Calculated properties

When CrSiTeO$_8$ (P2$_1$/c) is calculated with r2SCAN+rVV10, the bulk modulus B is 32 GPa.
When NbTa$_2$O$_7$F (Cm) is calculated with HSE06 hybrid DFT, the computed bandgap is 3.18 eV.
We ran r2SCAN meta-GGA on Al$_3$CuLa (P2$_1$/m) and found that its crystal density is 4.79 g/cc, its formation energy with respect to competing phases is 36 meV atom⁻¹, its cohesive energy of the solid is 4.20 eV/atom and its density of states at the Fermi level is 0.27 per eV per atom.
When ZnO$_2$H$_2$ (P2$_1$2$_1$2$_1$) is calculated with r2SCAN meta-GGA, the bulk modulus B is 46 GPa.
When marcasite-type RuAs$_2$ (elements: metals) is calculated with r2SCAN meta-GGA, the minimum anti-site pair energy is 5.71 eV.
We ran derived from HSE06, and from the study of doping limits (r2SCAN+rVV10, against HSE06's band edges) on Al$_{31}$GaSb$_{38}$ (R3) and found that its separation of the n-type and p-type Fermi-level pinning energies is 0.56 eV.
When pyrochlore Ir$_2$La$_2$O$_7$ is calculated with r2SCANh (remark: the magnetic order is undecided), the total magnetic moment per atom is 0.00 μB/atom.
When H in an interstitial position (H$_\text{i}$) in Sc$_3$B$_5$O$_{12}$ (Pmna) is calculated with r2SCAN meta-GGA, the single-atom hydrogen binding energy in the host is -2.13 eV, the relaxation volume Ω$_{rel}$ of an interstitial hydrogen atom is 3.5 Å³ and the total magnetic moment of the cell with one extra H atom relative to the pristine cell is 0.99 μ_B.